First-principles data

We ran r2SCAN+rVV10 on Cd₄MgSe₂Te₃ (R3m, No. 160) and found that its electron effective mass is 0.12 m₀. We ran r2SCAN on AlInN₅Sc₃ (I4mm, No. 107) and found that its electron effective mass is 0.30 m₀. When CdCs₂I₆Sn (Fm3̄m, No. 225) is calculated with r2SCAN, the electron effective mass is 0.20 m₀. When Br₂Cl₄Fr₂NaSc (I4/mmm, No. 139) is calculated with TASK (remark: doubtful), the electron effective mass is 4.11 m₀. When BaF₆Sn₂ (Immm, No. 71) is calculated with r2SCAN, the electron effective mass is 0.80 m₀. We ran AM05+U on BCuHgSe₄Zn (I4̄, No. 82) and found that its electron effective mass is 0.09 m₀. We ran PBEsol on N₂SiZn (R3̄m, No. 166) (+2.4% axial strain along [0001] at fixed cross-section) and found that its electron effective mass is 0.43 m₀. We ran optB88-vdW on Ag₃HfNaS₄ (P4̄3m, No. 215) and found that its electron effective mass is 0.31 m₀. We ran mBJ on Ag₂CdSeSiTe₃ (Cm, No. 8) and found that its electron effective mass is 0.16 m₀. We ran r2SCAN on BeBi₂CsK₃ (R3m, No. 160) and found that its electron effective mass is 0.24 m₀. When ZrSeS4 (P2/m) is calculated with vdW-DF3-opt2, the electron effective mass is 0.22 m₀. We ran r2SCAN on LiHfRhPb (F-43m) (remark: doubtful) and found that its electron effective mass is 2.20 m₀.